{"compound": "RuSi (ruthenium monosilicide)", "space_group": "Pm-3m, cubic", "system": "interstitial platinum atom", "method": "PBEsol on r2SCAN geometries", "remark": "not checked against measurements; it pushes an atom of Si off its site", "Pt defect formation energy (reference: elemental bulk Pt) [eV]": 7.75}